Simulation summary

An O atom (bonded to 2 In, 1 Ga and 1 Zn; 3.15 Å from the defect) at an O vacancy (charge 0; the missing O was bonded to 2 In and 2 Ga; nearest metals Ga at 1.7 Å, Ga at 1.8 Å, In at 2.0 Å, In at 2.4 Å and In at 3.5 Å) in amorphous multicomponent oxide with In, Ga and Zn cations in a mole ratio of 3:2:1 was studied in r²SCAN (remark: such values missed their lab check; a learned potential made the glass; includes a lasting rearrangement of the glass), where its ¹⁷O quadrupolar coupling constant C_Q equals 2.77 MHz and its EFG asymmetry parameter η equals 0.74.
An O atom (bonded to 1 In and 3 Zn; 3.63 Å from the defect) at an O vacancy (charge 0; the missing O was bonded to 1 In and 3 Zn; nearest metals Zn at 1.7 Å, Zn at 1.8 Å, In at 2.2 Å, Zn at 2.7 Å and In at 3.0 Å) in amorphous In-Zn-O with In:Zn = 1:2 was studied in LAK on r2SCAN geometries (remark: such values missed their lab check; a learned potential made the glass; it may ionize in a larger cell; includes a lasting rearrangement of the glass), where its ¹⁷O quadrupolar coupling constant C_Q equals 2.11 MHz.
An O atom (bonded to 1 In, 2 Ga and 1 Zn; 2.57 Å from the defect) at an O vacancy (charge 0; the missing O was bonded to 1 In, 2 Ga and 1 Zn; nearest metals Ga at 1.5 Å, Zn at 1.7 Å, Ga at 2.3 Å, In at 2.3 Å and Ga at 3.5 Å) in amorphous multicomponent oxide with In, Ga and Zn cations in a mole ratio of 1:4:1 was studied in LAK on r2SCAN geometries (remark: such values missed their lab check; a learned potential made the glass), where its ¹⁷O quadrupolar coupling constant C_Q equals -2.87 MHz.
Within HSE06 on r2SCAN geometries, an O atom (bonded to 4 Ga; 3.42 Å from the defect) at an O vacancy holding two H (charge +2; as one H on metal and a hydroxyl; the missing O was bonded to 3 Ga; nearest metals Ga at 1.9 Å, Ga at 2.3 Å, Ga at 2.5 Å, Ga at 2.7 Å and Ga at 2.9 Å) in glassy Ga₂O₃ (remark: such values missed their lab check; a learned potential made the glass) is found to have a ¹⁷O quadrupolar coupling constant C_Q of 2.53 MHz.
An O atom (bonded to 1 In and 2 Ga; 2.76 Å from the defect) at an O vacancy holding one H (charge +1; as H on metal; the missing O was bonded to 2 Ga and 1 Zn; nearest metals Ga at 1.8 Å, Zn at 1.9 Å, Ga at 2.8 Å, Ga at 3.2 Å and In at 3.5 Å) in amorphous multicomponent oxide with In, Ga and Zn cations in a mole ratio of 10:1:1 was studied in HSE06 on r2SCAN geometries (remark: such values missed their lab check; a learned potential made the glass), where its ¹⁷O quadrupolar coupling constant C_Q equals 6.63 MHz.
An O atom (bonded to 2 In and 1 Ga at 1.83 to 2.16 Å) in amorphous In-Ga-O with In:Ga = 1:1 (pristine structure from quench run 8) was studied in r²SCAN (remark: such values missed their lab check; a learned potential made the glass), where its ¹⁷O quadrupolar coupling constant C_Q equals 4.51 MHz and its EFG asymmetry parameter η equals 0.71.
Within r²SCAN, an O atom (bonded to 3 Ga; 3.38 Å from the defect) at interstitial H (charge -1; as a hydroxyl; nearest metals Ga at 2.5 Å, Zn at 2.5 Å, Ga at 2.6 Å, Ga at 2.7 Å and Ga at 2.9 Å) in amorphous Ga-Zn oxide (Ga:Zn = 5:1) (remark: such values missed their lab check; a learned potential made the glass; metals trap two of the electrons) is found to have a ¹⁷O quadrupolar coupling constant C_Q of 6.26 MHz and an EFG asymmetry parameter η of 0.21.
Within LAK on r2SCAN geometries, an O atom (bonded to 1 In and 2 Ga; 3.88 Å from the defect) at an O vacancy holding one H (charge +1; as H on metal; the missing O was bonded to 3 In and 1 Ga; nearest metals Ga at 1.8 Å, In at 2.2 Å, In at 2.3 Å, In at 2.8 Å and Ga at 3.4 Å) in amorphous In-Ga oxide (In:Ga = 3:1) (remark: such values missed their lab check; a learned potential made the glass) is found to have a ¹⁷O quadrupolar coupling constant C_Q of 4.26 MHz.
Within r²SCAN, an O atom (bonded to 2 In and 2 Ga at 1.85 to 2.34 Å) in amorphous In-Ga-O with In:Ga = 2:1 (pristine structure from quench run 6) (remark: such values missed their lab check; a learned potential made the glass) is found to have a ¹⁷O quadrupolar coupling constant C_Q of 3.50 MHz and an EFG asymmetry parameter η of 0.46.
An O atom (bonded to 4 In; 2.97 Å from the defect) at interstitial H (charge -1; as H on metal; nearest metals In at 1.8 Å, In at 1.9 Å, Zn at 2.6 Å, In at 3.2 Å and Zn at 3.5 Å) in amorphous In-Zn-O with In:Zn = 2:1 was studied in HSE06 on r2SCAN geometries (remark: such values missed their lab check; a learned potential made the glass; usually not the lowest form at this charge), where its ¹⁷O quadrupolar coupling constant C_Q equals 1.38 MHz.
Within HSE06 on r2SCAN geometries, an O atom (bonded to 1 In and 3 Zn; 3.97 Å from the defect) at an O vacancy with one H 3.8 Å away (charge -1; as H on metal; the missing O was bonded to 1 In, 1 Ga and 2 Zn; the metals nearest to the vacant site are Zn at 1.6 Å, In at 1.6 Å, Zn at 2.1 Å, Zn at 2.4 Å and Ga at 2.9 Å) in amorphous multicomponent oxide with In, Ga and Zn cations in a mole ratio of 1:1:4 (remark: such values missed their lab check; a learned potential made the glass; it may ionize in a larger cell; metals trap two of the electrons, and in HSE06 such forms are almost never as stable as charge +1) is found to have a ¹⁷O quadrupolar coupling constant C_Q of 1.95 MHz.
An O atom (bonded to 2 Ga and 1 Zn; 3.69 Å from the defect) at interstitial H (charge +1; as a hydroxyl; nearest metals Ga at 2.4 Å, Ga at 2.4 Å, Zn at 2.5 Å, Zn at 2.6 Å and Zn at 2.9 Å) in amorphous Ga-Zn-O with Ga:Zn = 1:1 was studied in HSE06 on r2SCAN geometries (remark: such values missed their lab check; a learned potential made the glass), where its ¹⁷O quadrupolar coupling constant C_Q equals 6.35 MHz.
Within r²SCAN, an O atom (bonded to 1 In, 2 Ga and 1 Zn; 3.74 Å from the defect) at an O vacancy holding one H (charge -1; as H on metal; the missing O was bonded to 1 In, 1 Ga and 2 Zn; nearest metals In at 1.6 Å, Ga at 1.6 Å, Zn at 2.5 Å, Ga at 2.9 Å and Zn at 2.9 Å) in amorphous In-Ga-Zn oxide (In:Ga:Zn = 1:1:2) (remark: such values missed their lab check; a learned potential made the glass; metals trap two of the electrons, and in HSE06 such forms are almost never as stable as charge +1) is found to have a ¹⁷O quadrupolar coupling constant C_Q of 2.37 MHz and an EFG asymmetry parameter η of 0.47.
An O atom (bonded to 1 In, 1 Ga and 1 Zn; 3.43 Å from the defect) at an O vacancy (charge 0; the missing O was bonded to 1 In, 1 Ga and 2 Zn; nearest metals In at 1.6 Å, Ga at 1.9 Å, Zn at 2.1 Å, Zn at 2.1 Å and Zn at 3.5 Å) in amorphous In-Ga-Zn oxide (In:Ga:Zn = 1:3:6) was studied in HSE06 on r2SCAN geometries (remark: such values missed their lab check; a learned potential made the glass), where its ¹⁷O quadrupolar coupling constant C_Q equals 3.32 MHz.
An O atom (neighbours Zn at 1.85 Å (which has 3 O), Ga at 1.87 Å (4 O), Ga at 1.91 Å (4 O); 1.99 Å from the defect) at an O vacancy (charge +2; the missing O was bonded to 1 Ga and 2 Zn; nearest metals Zn at 1.8 Å, Ga at 1.9 Å, Zn at 2.2 Å, Ga at 3.1 Å and Zn at 3.4 Å) in amorphous Ga-Zn-O with Ga:Zn = 1:2 was studied in LAK on r2SCAN geometries (remark: such values missed their lab check; a learned potential made the glass; includes a lasting rearrangement of the glass), where its ¹⁷O quadrupolar coupling constant C_Q equals 5.66 MHz and its EFG asymmetry parameter η equals 0.17.
An O atom (bonded to 4 Zn; 3.68 Å from the defect) at an O vacancy holding two H (charge +2; as one H on metal and a hydroxyl; the missing O was bonded to 4 In; nearest metals In at 2.2 Å, In at 2.2 Å, In at 2.5 Å, Zn at 3.0 Å and In at 3.1 Å) in amorphous multicomponent oxide with In, Ga and Zn cations in a mole ratio of 2:1:3 was studied in LAK on r2SCAN geometries (remark: such values missed their lab check; a learned potential made the glass; includes a lasting rearrangement of the glass), where its ¹⁷O quadrupolar coupling constant C_Q equals 2.55 MHz.